First-principles data

| crystal | symmetry | system | method | εzz (z normal to the (0001) plane) [%] |
|---|---|---|---|---|
| wurtzite ZnO | - | +1.2% biaxial strain parallel to (0001) | PBEsol | -1.259 |
| NaNCO | R3m, rhombohedral | +2% biaxial strain parallel to (0001) | r2SCAN | -0.907 |
| YAlN₂ | P3m1, trigonal | -2% biaxial strain parallel to (0001) | PBEsol | 2.061 |
| alpha-GeTe | - | -1.6% biaxial strain parallel to (0001) | r2SCAN | 2.054 |
| AlBNP | P3m1 | +0.8% biaxial strain in the (0001) plane | PBEsol | -0.245 |
| CaMg2Sb2 | P-3m1 | -1% biaxial strain in the (0001) plane | PBEsol | 0.667 |
| ordered In₀.₅Al₀.₅N | P3m1, trigonal | -1.6% biaxial strain parallel to (0001) | PBEsol | 0.911 |
| graphite (C) | P6₃/mmc, hexagonal | +1% biaxial strain parallel to (0001) | rev-vdW-DF2 | 0.171 |